Computed values

LiAgSnSbAs (space group Pmm2, no. 25) | PET-OMat-S (machine-learned potential) | mixing energy relative to LiAgSnSb₂ and LiAgSnAs₂ in the P4̄m2 structure: 9.753 meV atom⁻¹